Simulation summary

- 4H-silicon carbide, complex formed by substitutional vanadium on the silicon site and silicon on the carbon site, 4H polytype, charge +3, on the C site with 4 Si at 1.88 to 1.90 Å, atom: V with 5 C at 2.08 to 2.69 Å and 6 Si at 2.20 to 2.59 Å, part of the defect: r2SCAN ΔSCF (remark: such values missed their lab check, which had only other elements; less sure, as charge may have moved towards the hole) core-level V 2p binding-energy shift (relative to vanadium (V, which isn't a vacancy) on Si's site at charge +1) -0.71 eV, final-state (screening) part of the V 2p shift (relative to vanadium (V, which isn't a vacancy) on Si's site at charge +1) -0.10 eV